First-principles data

RuTi (#221), Si at the Ru position (Si(Ru)) by optB86b-vdW on r2SCAN geometries (remark: not checked against measurements) => solution energy of Si relative to bulk Si and bulk Ru 0.87 eV
Ta4N5 (I4/m), interstitial Ni by PBEsol on r2SCAN geometries (remark: not checked against measurements) => dissolution energy of Ni, referenced to bulk Ni 1.86 eV
rhodium aluminide (RhAl) (#221), Ru at the Rh position (Ru(Rh)) by optB86b-vdW on r2SCAN geometries (remark: not checked against measurements) => solution energy of Ru relative to bulk Ru and bulk Rh 0.34 eV
tantalum diboride (TaB2) (#191), vanadium in an interstitial position by RPBE on r2SCAN geometries (remark: not checked against measurements; it pushes an atom of B off its site) => dissolution energy of V, referenced to bulk V 7.33 eV
Ni2Al3 (#164), Si at the Al position (Si(Al)), most favorable crystallographically distinct site by PBEsol on r2SCAN geometries (remark: not checked against measurements) => solution energy of Si relative to bulk Si and bulk Al -0.12 eV
aluminum interstitial in hydrogenated silicon nitride glass (SiN:H), 20 at.% hydrogen, charge state 0, averaged over the lowest-energy site in each cell by r2SCAN (remark: not checked against measurements; the glass is a bond-switching model; an electronic state is unsure; the guest binds to a flaw of the glass in some cells) => dissolution energy relative to bulk Al 0.04 eV
WN (Pm-3m), Na on W's site by RPBE on r2SCAN geometries (remark: not checked against measurements) => solution energy of Na relative to bulk Na and bulk W 3.52 eV
molybdenum interstitial in amorphous SrTiO3, charge state 0, averaged over the lowest-energy site in each cell by DD-PBE0 on r2SCAN geometries (remark: not checked against measurements; a learned potential made the glass; an electronic state is unsure) => dissolution energy with respect to a free Mo atom -2.30 eV
AuAl2 (Fm-3m), Ni on Al's site, rich limits set by the pure elements or spontaneous vacancies, ignoring other compounds by optB86b-vdW on r2SCAN geometries (remark: not checked against measurements) => defect formation energy of dissolved Ni, Au-rich chemical potentials, bulk Ni reference 0.45 eV, defect formation energy of dissolved Ni, Al-rich chemical potentials, bulk Ni reference 1.11 eV
nickel disilicide (NiSi2) (#225), La at the Si position (La(Si)) by PBEsol on r2SCAN geometries (remark: not checked against measurements) => solution energy of La relative to bulk La and bulk Si 2.99 eV
Ru2Al3 (#139), Sb at the Al position (Sb(Al)), lowest-energy inequivalent site, rich limits bounded by the elemental phases or spontaneous vacancy formation, competing compounds not considered by optB86b-vdW on r2SCAN geometries (remark: not checked against measurements) => defect formation energy of dissolved Sb, Ru-rich chemical potentials, bulk Sb reference 0.16 eV, defect formation energy of dissolved Sb, Al-rich chemical potentials, bulk Sb reference 1.28 eV
cobalt interstitial in amorphous Al2SiO5, charge state 0, averaged over the lowest-energy site in each cell by DD-PBE0 on r2SCAN geometries (remark: not checked against measurements; a learned potential made the glass) => dissolution energy with respect to a free Co atom -0.36 eV
iridium oxide (IrO2) (#136), one Cl atom captured by the Ir monovacancy, Cl coordinated by 4 O, vacancy formation energy included, Cl referenced to Cl2 gas and removed Ir to elemental Ir by r2SCAN+rVV10 on rescaled r2SCAN geometries (remark: not checked against measurements) => energy of solution ΔE_sol (ZPE not included) 5.97 eV, dissolution energy with r2SCAN zero-point correction 6.00 eV
amorphous GeSe2, one HF molecule, at one cell's lowest site, centred 2.66 Å from the nearest atom of the undisturbed glass, closest contact H to Se 2.13 Å by rev-vdW-DF2 on r2SCAN+rVV10 geometries (remark: not checked against measurements; a learned potential made the glass) => binding energy of the dissolved species in the host (free gas as zero, negative if bound) -0.34 eV
TiAl3 (I4/mmm), Os on Al's site, the lowest of the inequivalent sites by PBEsol on r2SCAN geometries (remark: not checked against measurements) => solution energy of Os relative to bulk Os and bulk Al 0.59 eV
Ti3SiC2 (P63/mmc), In on Ti's site, the lowest of the inequivalent sites by optB86b-vdW on r2SCAN geometries (remark: not checked against measurements) => solution energy of In relative to bulk In and bulk Ti 4.56 eV
hydrogenated amorphous silicon, with 10% H (modelled as H12Si108), one Xe atom, at one cell's lowest site, centred 2.55 Å from the nearest atom of the undisturbed glass, closest contact Xe to H 2.72 Å by r2SCAN+rVV10 (remark: not checked against measurements; a learned potential made the glass) => binding energy of the dissolved species in the host (free gas as zero, negative if bound) -0.20 eV, ΔZPE of dissolution 0.01 eV
RuSi (Pm-3m), Na on Si's site by r2SCAN (remark: not checked against measurements; may not be converged with the cell's size) => solution energy of Na relative to bulk Na and bulk Si 1.13 eV
titanium diboride (TiB2) (#191), Nb at the Ti position (Nb(Ti)) by optB86b-vdW on r2SCAN geometries (remark: not checked against measurements; may not be converged with the cell's size) => solution energy of Nb relative to bulk Nb and bulk Ti 0.81 eV
Nb4N3 (I4/mmm), Bi on Nb's site, the lowest of the inequivalent sites by optB86b-vdW on r2SCAN geometries (remark: not checked against measurements) => solution energy of Bi relative to bulk Bi and bulk Nb 5.76 eV
gallium interstitial in amorphous W36Si14N50, seeded in the largest open-volume sites and relaxed, site-averaged by PBEsol on r2SCAN geometries (remark: not checked against measurements; a learned potential made the glass; the glass settled further at some sites) => dissolution energy relative to bulk Ga 0.42 eV
niobium carbide (NbC) (#225), Hf at the Nb position (Hf(Nb)), element-rich limits at μi = μi(pure element) or where a vacancy formation energy reaches zero, other compounds neglected by r2SCAN (remark: not checked against measurements) => defect formation energy of dissolved Hf, Nb-rich chemical potentials, bulk Hf reference -2.28 eV, defect formation energy of dissolved Hf, C-rich chemical potentials, bulk Hf reference -2.35 eV
divanadium nitride (V2N) (#162), Be in an interstitial position (Be(i)) by optB86b-vdW on r2SCAN geometries (remark: not checked against measurements) => dissolution energy of Be, referenced to bulk Be 2.53 eV
platinum dialuminide (PtAl2) (#225), Cr at the Al position (Cr(Al)) by RPBE on r2SCAN geometries (remark: not checked against measurements) => solution energy of Cr relative to bulk Cr and bulk Al 1.63 eV
tantalum nitride (TaN) (#189), Cd at the N position (Cd(N)) by RPBE on r2SCAN geometries (remark: not checked against measurements; may not be converged with the cell's size) => Cd impurity formation energy, referenced to bulk Cd and N2 10.82 eV
interstitial Ta in fluorinated silica glass (SiOF) containing 7% F, charge state +2, EF at midgap, averaged over the lowest-energy site of each cell by DD-PBE0 on r2SCAN geometries (remark: not checked against measurements; the glass is a bond-switching model) => dissolution energy with respect to a free Ta atom -3.03 eV
additional Ti atom in organosilicate glass (SiCOH) with a 25% fraction of CH2 bridging groups, charge state 0, averaged over the lowest-energy site in each cell by r2SCAN (remark: not checked against measurements; the glass is a bond-switching model) => dissolution energy relative to bulk Ti 2.03 eV, dissolution energy with respect to a free Ti atom -2.62 eV
molybdenum mononitride (MoN) (#62), Rh at the N position (Rh(N)) by PBEsol on r2SCAN geometries (remark: not checked against measurements; the perfect host can distort, which makes this less sure) => Rh impurity formation energy, referenced to bulk Rh and N2 5.98 eV
magnesium interstitial in amorphous W50Si20N30, seeded in the largest open-volume sites and relaxed, site-averaged by PBEsol on r2SCAN geometries (remark: not checked against measurements; a learned potential made the glass; the glass settled further at some sites) => dissolution energy relative to bulk Mg -0.28 eV
molybdenum monocarbide (MoC) (#187), Fe at the C position (Fe(C)) by optB86b-vdW on r2SCAN geometries (remark: not checked against measurements) => solution energy of Fe relative to bulk Fe and diamond 4.41 eV
single Co interstitial in H-free a-SiOC containing 9% C, charge state 0, averaged over the lowest-energy site in each cell by r2SCAN (remark: not checked against measurements; the glass is a bond-switching model) => dissolution energy relative to bulk Co 2.26 eV, dissolution energy with respect to a free Co atom -2.36 eV
Pd2Si (P-62m), Sn on Pd's site, the lowest of the inequivalent sites, rich limits set by the pure elements or spontaneous vacancies, ignoring other compounds by r2SCAN (remark: not checked against measurements) => defect formation energy of dissolved Sn, Pd-rich chemical potentials, bulk Sn reference 1.40 eV, defect formation energy of dissolved Sn, Si-rich chemical potentials, bulk Sn reference 0.36 eV